Sr2Pt4Ga3As (space group C222), neutral v_Ga defect (4-fold site), 30-atom supercell, referenced to the pure elements / hybrid DFT (HSE06) (remark: doubtful: it includes the strain energy of another functional's geometry) / formation energy 0.78 eV
Ti6Pt7Al16 (space group Fm-3m), Ag_Pt defect (site 1 of 2), on 1 of 7 sublattice sites / DFT (r2SCAN) / density of states within about 0.4 eV of the Fermi level 0.310 states/eV per atom